Computed values

compound  case  theory  remark  electron affinity (EA) [eV]
Sn2GeSe6  free-standing 2D crystal, isotropic in-plane strain of -0.5%  PBEsol+D3(BJ)  -  5.36
Ge2SeTe  sheet, +3% uniaxial strain along a shortest lattice vector, other dimensions held  DFT-HSE06  doubtful  3.60
VOCl  sheet  DFT-r2SCAN  -  5.55
titanium(IV) sulfide (TiS2)  free-standing 2D crystal, isotropic in-plane strain of +3%  DFT-r2SCAN  -  5.73